According to r2SCAN, a Ga atom (bonded to 5 O; 3.65 Å from the defect) at interstitial H (charge +1; as a hydroxyl; nearest metals Zn at 2.4 Å, In at 2.6 Å, In at 2.7 Å, In at 2.8 Å and In at 2.8 Å) in a-InGaZnO4 cooled at a rate of 3 × 10¹² K/s (remark: not checked against measurements; a learned potential made the glass; without the cell's charged background, about 0.2 eV higher per unit of positive charge; with the core hole its sign may differ) has a ΔE_B(Ga 1s, initial state) with respect to the pristine-film Ga average of 0.03 eV and an initial-state contribution to the Ga 1s binding energy shift, referenced to the same atom with no defect present of 0.01 eV.
At the r2SCAN-D4//ωB97X-D3(BJ) level, dissociative electron attachment to gas-phase GeF3I yielding I⁻ and GeF3 (remark: not checked against measurements) shows a 0 K thermochemical limit for the reaction of -0.32 eV.
At the r2SCAN+rVV10//rev-vdW-DF2 level, the reaction SiHCl* → SiH* + Cl* on Si-terminated C49-TiSi2(021) (axes a < c < b) (remark: the same calculation in rev-vdW-DF2 missed its lab check) shows an intrinsic activation energy of the surface step, from the adsorbed reactant of 0.38 eV.
According to r2SCAN+rVV10, a loss peak (mostly the scissor of NH2 bonded to Al) in the infrared difference spectrum (after less before, reacting groups only, field normal to the surface, 20 cm-1 line width) of the step N-H* + Hf(NMe2)4 → N-Hf(NMe2)3* + HNMe2 on saturated AlN(10-10) with one Al–NH2 bond per topmost Al and one N–H bond per topmost N (0.9 nm² per periodic cell) (remark: not checked against measurements; noisy force constants; the product may have lower forms) has an IR int. loss (normalized per cell, height-matched single line) of 53 km/mol.
At the RPBE//rev-vdW-DF2 level, W2C (space group Pbcn) (remark: not checked against measurements) shows a ΔH_f(298 K), harmonic approximation of -0.030 eV per atom.
At the PBE0-D3(BJ)//ωB97X-D3(BJ) level, NH2⁻ formation from gaseous B(NH2)2 by electron-induced ion-pair dissociation, leaving B(NH2)⁺ (remark: not checked against measurements) shows a 0 K thermochemical limit for the reaction of 12.40 eV.
At the HSE06+D3(BJ)//r2SCAN+rVV10 level, a single Co adatom on monolayer 1T-PtSe2 (unreacted with the surface) (remark: the same calculation in r2SCAN+rVV10 missed its lab check; rests on an intact structure that is metastable against reacting with the surface; the program warned about an electronic state) shows an energy gain on adsorption of an isolated atom, E(slab) + E(free atom) − E(adatom/slab) of 1.67 eV.
At the r2SCAN+rVV10 level, a surface Al atom (bonded to 6 Ru and 3 Al, and to O of the adsorbate; level with the adsorbate-free surface's top heavy atom) beside reacted HCOOH (split into CHO2 (on Al and Ru) and H (on Ru)) on bare RuAl (110) substrate (surface coverage 1.00 nm⁻²) (remark: other products may be lower) shows a min. Al-Ru bond distance of 2.52 Å, a longest Al-Ru bond distance of 2.74 Å, a shortest Al–Al bond length of 2.91 Å, a longest Al–Al bond of 3.01 Å and a distance from surface Al to the bonded O atom of the adsorbate of 1.90 Å.
At the LDA on r2SCAN+rVV10 geometries level, a slab model of the orthorhombic Pca21 Hf0.5Zr0.5O2 (011) surface (free-standing, 8 cation layers) (polar axis c, Hf and Zr in alternate planes, in-plane lattice relaxed, with areas as cut, with 1 × (OH⁻ added on the positive face and H⁺ added on the negative face) per 37 Å² cell) (remark: not checked against measurements; rough, as the bare film leaves this phase) shows a ΔE per surface charge pair added by H2O uptake, vs. the bare slab (negative if favorable) of 0.113 eV.
At the r2SCAN level, a pair made of oxygen on the nitrogen site and a gallium vacancy defect in wurtzite GaN (space group P6_3mc) (lowest-energy structure taken separately for each charge) (remark: not checked against measurements) shows a (-1/-2) charge transition level above the VBM of 1.41 eV, a ∂(ε(-1/-2) − E_VBM)/∂P of 4 meV/GPa and a d(E_C − E_T)/dp, -1/-2 level of 32 meV/GPa.
At the r2SCAN + a Boltzmann size-effect model level, TiB (space group Pnma) ((111) single crystal, transport along [01-1], fully diffuse surface scattering (p = 0)) (remark: not checked against measurements; its bulk resistivity comes from a calculation that missed its lab check) shows a ρ_film (5 nm, 295 K) of 31.7 μΩ cm, a ρ_film (10 nm, 295 K) of 24.9 μΩ cm and a ρ_film (20 nm, 295 K) of 21.4 μΩ cm.
According to transition-state theory on optB88-vdW//r2SCAN+rVV10, tricarbonyl(trimethylenemethane)ruthenium adsorbed on a full inhibitor layer of CF3COOH (bound by CF3COOH → C2O2F3* + ½ H2; 5.6 per nm²), less one molecule per cell, on clean (100) surface of TiN (surface cell area 1.78 nm², p = 10 Pa) (remark: not checked against measurements; its electronic state is in doubt; with estimated vibrations) has a base-10 logarithm of the equilibrium fractional coverage of the intact adsorbate at 250 °C, without reactions of -6.8.
According to r2SCAN+rVV10, the reaction H* + H* → H2(g) (recombinative desorption) at the two atoms of one dimer (Ge-H and Ge-H) on Si(001) surface with a 2×1 surface unit cell and H termination (in-plane supercell area 2.36 nm²) (remark: not checked against measurements) has a reaction energy with products at infinite separation of 1.54 eV, a ΔE(ads. products), pre-desorption reaction energy of 1.48 eV and an energy needed to release the adsorbed product into the gas phase of 0.06 eV.
According to optB88-vdW//rev-vdW-DF2, cyclo-CH2CH2CH2CH2CHCH_ads at the Ru(10-15) surface (remark: the same calculation in rev-vdW-DF2 missed its lab check) has an adsorption energy (negative values indicate binding) of -1.86 eV and an energy of formation from CH4(g) and H2(g) of 3.35 eV.
According to r2SCAN-D4//PBE0-D3(BJ), the gas-phase reaction CH3NC(CH3)NCO → CH3NC(CH3)N + CO (remark: not checked against measurements; a species has a lower, rearranged form) has a ΔH_298K of reaction of 324.7 kJ/mol.
According to TASK, C on Si's site near the interface of nitrided SiO2 on 4H-SiC(11-20) (2.3 Å into the 4H-SiC from interface 2, at a site bonded to 3 C + 1 N) (remark: one site in one model; the same calculation in HSE06 missed its lab check) has an effective electron correlation energy, U_eff, of the defect in charge state 0 of 3.44 eV and an effective electron correlation energy, U_eff, of the defect in charge state -1 of 0.12 eV.
At the transition-state theory on optB88-vdW//r2SCAN+rVV10 level, the reaction O-H* + Mo(C6H6)2 → O-Mo(C6H6)(C6H6·H)* on methylated amorphous SiO2 (a model of SiOCH), with 2.8 Si-CH3 and 1.4 OH per nm² (1.45 nm² cell, gas at 10 Pa) (remark: r2SCAN+rVV10 missed its lab check on sticking probabilities; a lower path may exist; a structure isn't fully relaxed; one patch of a glass that a learned potential made; the slab may have a lower form) shows a log10 of the site-normalised forward rate (s⁻¹) at 250 °C, reverse step neglected of -4.9.
At the HSE06-D3(BJ) level, the band of the wag of NH2 bonded to Si (mixed with the motion of the slab's own bonds; Si-N stretch of NH2 bonded to Si; 6 modes per cell) on β-Si3N4(10-10) covered with NH2 (4.5 nm⁻²) and NH (4.5 nm⁻²) (1.3 nm² per periodic cell) (remark: such values missed their lab check in r2SCAN+rVV10; less sure, as it couples to atoms that were held) shows an intensity-weighted mean harmonic frequency of 713 1/cm.
At the r2SCAN+rVV10 level, Nd-doped m-ZrO2 (P21/c), 6.25 cat% Nd, with 1.56% compensating O vacancies (fully relaxed, single Zr30Nd2O63 SQS) (remark: not checked against measurements) shows a bulk modulus K (VRH) of 154 GPa and a shear modulus (Voigt–Reuss–Hill average) of 87 GPa.
According to HISS, W on Ga's site near the interface of amorphous Al2O3 on amorphous InGa3Zn2O8 (6.3 Å into the amorphous InGa3Zn2O8 from interface 1) (remark: one site in one model; includes a wider rearrangement of the stack; the same calculation in HSE06 missed its lab check) has a thermodynamic transition level ε(+3/+2) relative to the valence band maximum of amorphous InGa3Zn2O8 of 2.68 eV.
According to CCSD(T)//ωB97X-D3(BJ), the electron-induced heterolytic cleavage AlOI → AlI⁺ + O⁻ in the gas phase (remark: not checked against measurements) has a 0 K thermochemical limit for the reaction of 11.79 eV.
According to LAK with a full core hole on r2SCAN geometries, an O atom (neighbours Ga at 1.83 Å (which has 4 O), Zn at 1.89 Å (4 O), Zn at 1.95 Å (4 O)) in a-In–Ga–Zn–O with cation ratio In:Ga:Zn = 1:1:2 (defect-free, melt-quenched sample 1, broadened by 1 eV, energy scale aligned to the experimental peak of ZnO) (remark: such values missed their lab check; a learned potential made the glass) has an O K-edge absorption onset at a cross section of 0.25 Mb of 532.32 eV, a centre of gravity of the oxygen K-edge X-ray absorption spectrum over 528–548 eV of 538.53 eV, a photon energy of the 1st of 3 absorption maxima at the oxygen K edge of 536.0 eV, an O K-edge NEXAFS peak energy (2nd peak out of 3) of 541.7 eV and an energy position of peak 3 of 3 in the O K-edge absorption spectrum of 545.9 eV.
According to LAK + a wind-force scattering model, the exchange of a host Al atom with a neighboring Al vacancy in CuAl2 (space group I4/mcm) (d = 2.7 Å, Δ(x, y, z) = (-0.32, -0.32, 0) in fractional coordinates) (remark: the same calculation in r2SCAN missed its lab check) has an electron-wind parameter K = ρZ_wind for I ∥ jump vector, counted negative when the wind drives the atom along the electron flow of -61 μΩ cm.
According to harmonic transition-state theory on RPBE//rev-vdW-DF2, the decomposition of surface-bound SiH2 to surface-bound SiH and hydrogen adatom on Ir(111) (remark: no saddle was found on the path) has a base-10 logarithm of the per-site reverse rate constant in s⁻¹ at 300 °C and unit coverages of 6.1.
At the CCSD(T)//ωB97X-D3(BJ) level, electron-impact ion-pair formation from gas-phase Si(CF3)2 yielding rearranged Si(CF3)⁺ and the CF3⁻ anion (remark: not checked against measurements) shows a 0 K thermochemical limit for the reaction of 7.79 eV.
According to PBEsol (partly with r2SCAN force constants) + T-matrix and Boltzmann transport, erbium on the carbon site in 4H-SiC (polytype 4H, site C(k), defect charge +3, Er off-site after relaxation, similar to interstitial + adjacent vacancy, free-carrier scattering excluded, 1E20 defects/cm3) (remark: the same calculation in r2SCAN missed its lab check on dopants that give free carriers; from a small supercell, whose images affect the defect strongly; sensitive to a small gap between the defect's levels) has an average inverse relaxation time for phonon-defect scattering at 2 THz (mass term only) of 4.0 ns⁻¹, an average inverse relaxation time for phonon-defect scattering at 3 THz (mass term only) of 49 ns⁻¹, an average inverse relaxation time for phonon-defect scattering at 4 THz (mass term only) of 610 ns⁻¹, an average inverse relaxation time for phonon-defect scattering at 6 THz (mass term only) of 140 ns⁻¹, an average inverse relaxation time for phonon-defect scattering at 8 THz (mass term only) of 61 ns⁻¹ and an average inverse relaxation time for phonon-defect scattering at 12 THz (mass term only) of 86 ns⁻¹.
According to PBEsol, perovskite SrTiO3 with 1 Zr for Ti in 4 formula units ((110) film at +2% biaxial strain, space group P1, pseudocubic axes a ≤ b) (remark: not checked against measurements; for one orientation of the dopants; omits the quantum motion that keeps real SrTiO3 non-polar; includes local shifts around the defects) has an average polar shift of Ti in the a direction of 0.065 Å, a mean Ti polar displacement ⟨u_b⟩ of 0.074 Å and a polar displacement parallel to c averaged over titanium sites of 0.112 Å.
At the rev-vdW-DF2 level, the reaction CH3NCH* → CH2NCH* + H* on Hf/N-terminated HfN(100) (remark: the program warned about an electronic state) shows a carbon-hydrogen distance in the activated complex (bond being broken) of 1.83 Å, a ν‡ (magnitude of the imaginary frequency, fixed slab) of 676 1/cm, a total net Bader charge of the adsorbed species in the TS geometry of -1.32 e and a ZPE difference between transition state and initial state of -0.19 eV.
According to LAK, Ni2CuSb (space group Fm-3m) (r2SCAN structure) (remark: the lattice has imaginary phonons at 295 K in one or more functionals) has an areal ballistic conductance for transport normal to the (001) plane of 1.01 ×10¹⁵ S/m², an areal ballistic conductance for transport normal to the (110) plane of 0.976 ×10¹⁵ S/m² and an areal ballistic conductance for transport normal to the (111) plane of 0.991 ×10¹⁵ S/m².
At the CCSD(T)//ωB97X-D3(BJ) level, gaseous CrF3 (name: chromium trifluoride) (remark: not checked against measurements) shows a VEA of 1.37 eV, an adiabatic electron affinity (AEA) of 2.41 eV and an anion VDE of 3.62 eV.
According to optB88-vdW//rev-vdW-DF2, CO2* → CO* + O* on Si-terminated tetragonal MoSi2(112) with 7.3 O/nm² preadsorbed (slab cell with a surface area of 1.24 nm²) (remark: the same calculation in rev-vdW-DF2 missed its lab check on clean surfaces' barriers; the surface itself rearranges; the layer rearranges into a lower form than its reference; the layer has a lower arrangement that the search missed; counts from the reactant's rearranged layer; the top may be too high, as its layer is in a higher form than the reactant's; may include a further rebuilding of the surface; only an estimate, as no saddle converged) has an intrinsic activation energy of the surface step, from the adsorbed reactant of 0.97 eV and a transition-state energy relative to the separately adsorbed products of 1.57 eV.
According to r2SCAN, an O atom (neighbours Zn at 1.86 Å (which has 3 O), Ga at 1.90 Å (4 O), Zn at 1.99 Å (4 O), Zn at 2.07 Å (3 O); 2.73 Å from the defect) at an O vacancy holding one H (charge +1; as H on metal; the missing O was bonded to 1 Ga and 2 Zn; nearest metals Ga at 1.8 Å, Zn at 1.9 Å, Zn at 2.3 Å, Zn at 2.6 Å and Ga at 3.3 Å) in a-In–Ga–Zn–O with cation ratio In:Ga:Zn = 1:3:6 (remark: such values missed their lab check; a learned potential made the glass; the sign means little, as η is near 1) has a C_Q(¹⁷O) of -1.82 MHz and an EFG tensor asymmetry of 0.99.